First-principles data

Q: What does ωB97X-D3(BJ) give for gaseous P(SiMe3)Cl2⁻ (doublet, anion of: dichloro(trimethylsilyl)phosphine)?
A: The P–Si separation is 2.249 angstrom, the center–ligand internuclear distance R(P–Cl) is 2.357 angstrom, the bond angle ∠(Cl–P–Cl) is 152 degrees and the chlorine–phosphorus–silicon angle is 88 degrees.